Q: What does HSE12s give for Ir(Ge) in Cu2GeTe3 in No. 8 (site fraction 1/5)?
A: The DOS within ~0.4 eV of EF is 0.163 states/eV per atom.

Q: What does HSE06 give for InAl2B2As5 in No. 8?
A: The average volume per atom is 19.7 A^3/atom.